Computed values

1. P-doped layered hexagonal GaN, held flat, with P on 4.17% of anion sites, Ga$_{48}$P$_2$N$_{46}$ supercell, zero stress: DFT-PBEsol (remark: not checked against measurements) a-axis lattice parameter 3.327 Å, lattice parameter c 4.830 Å